## the gas-phase ion-pair formation e⁻ + SiHEt2 → SiEt2⁺ + H⁻ + e⁻
CCSD(T)//ωB97X-D3(BJ) results
remark: not checked against measurements
E$_{th}$ (thermochemical, 0 K): 9.70 eV

## gas-phase dissociative electron attachment e⁻ + ScMe3 → ScMe2⁻ + CH3
ωB97M-V//ωB97X-D3(BJ) results
remark: not checked against measurements
E$_{th}$ (thermochemical, 0 K): 2.20 eV